DFT results

Calculations on an O atom (neighbours Ga at 1.90 Å (which has 4 O), Zn at 1.92 Å (4 O), Zn at 1.96 Å (4 O), In at 2.62 Å (5 O); 2.5 Å from the defect) at interstitial H (charge -1; as H on metal; nearest metals Zn at 1.7 Å, Ga at 1.7 Å, Zn at 2.7 Å, Ga at 3.2 Å and Ga at 3.2 Å) in InGaZnO<sub>4</sub> in the amorphous phase with LAK ΔSCF on r2SCAN geometries (remark: not checked against measurements; a learned potential made the glass; usually not the lowest form at this charge; without the cell's charged background, about 0.2 eV higher per unit of positive charge) yield a core-level O 1s binding-energy shift (relative to its element's mean in the defect-free film) of -0.29 eV.
With transition-state theory on ωB97M-V//r2SCAN+rVV10, we obtain for the reaction O-[C3H9Si]* + ZnEt2 → O-ZnEt* + [C3H9Si]Et (ZnEt2 = diethylzinc) at a full inhibitor layer of (dimethylamino)trimethylsilane (bound by SiMe3(NMe2) + H* → SiC3H9* + C2H7N; 2.8 per nm²), less one molecule per cell, on a-SiO<sub>2</sub> with a surface OH coverage of 4.1 per nm² (1.45 nm² cell, gas at 10 Pa) (remark: not checked against measurements; one patch of a glass that a learned potential made; the slab has a lower form; with estimated vibrations) a log10 of the rate constant of the reaction from the adsorbed state in s⁻¹ (250 °C) of -8.8.